formula; system; functional; remark; initial-state C 1s binding-energy shift from the perfect crystal (one atom 3.9 Å from the defect's centre, the higher in value of 2 sorts there) [eV]; initial-state C 1s binding-energy shift from the perfect crystal (one atom 4.3 Å from the defect's centre) [eV]
4H-CSi; complex of a F-on-C substitution and a Si-on-C antisite (F_{C}–Si_{C}), 4H, q = -1, C site (4 × Si at 1.89 Å); r2SCAN meta-GGA; such values missed their lab check; -0.40; -0.21